HSE06 on r2SCAN geometries predicts that an In atom (neighbours O at 2.07, 2.12 and 2.16 Å; H at 1.97 Å; nearest metal Ga at 2.99 Å; 1.79 Å from the defect) at an O vacancy with one H 2.3 Å away (charge 0; as H on metal; the missing O was bonded to 2 In and 1 Ga; the metals nearest to the vacant site are Ga at 1.7 Å, In at 1.8 Å, In at 2.5 Å, Ga at 2.9 Å and Zn at 3.1 Å) in amorphous 2:3:1 indium-gallium-zinc oxide (remark: not checked against measurements; a learned potential made the glass; this method's Ga and In couplings were 30 to 70% too small in two measured radicals; the isotropic part lacks core polarization; this form is never the stable one in HSE06) has an A_iso(¹¹⁵In) of 1383 MHz, a smallest-magnitude eigenvalue of the In-115 hyperfine matrix of 1325 MHz, a principal value of A(¹¹⁵In) with the second-largest magnitude of 1337 MHz and a principal ¹¹⁵In hyperfine coupling constant of greatest magnitude of 1486 MHz.